DFT results

Er2Ni2Pb (Cmmm) | DFT (r2SCAN) | elastic constant (C44) 43.4 GPa | elastic constant (C55) 34.1 GPa | elastic constant (C66) 51.4 GPa